Simulation summary

Ta2WRe (space group #225)
functional: r²SCAN
mass density: 18.45 g cm⁻³
energy relative to competing phases: 16 meV atom⁻¹
atomization energy per atom: 8.17 eV atom⁻¹
density of states at the Fermi energy: 0.42 per eV per atom

SrAg2Ge2 (space group #139), (110) face
functional: r²SCAN
surface energy: 0.91 J m⁻²

Fe2CoAl4 (space group I4/mmm)
functional: r²SCAN
shear modulus μ: 79 GPa
modulus of elasticity in tension: 193 GPa

Cs2Se (space group #62)
functional: r²SCAN
ΔHf: -1.28 eV atom⁻¹

Na8As2Te (space group #166)
functional: r²SCAN
ΔHf: -0.70 eV atom⁻¹

Be2SeS (space group #160)
functional: diffusion Monte Carlo on cohesion (with LDA's fixed nodes)
DMC atomization energy per atom: 4.15 eV atom⁻¹

NaP4N7 (space group C2/c)
functional: r²SCAN
ΔHf: -0.61 eV atom⁻¹

Sr3Ni2H9 (space group I4/mmm)
functional: r²SCAN
volume: 10.6 Å3/atom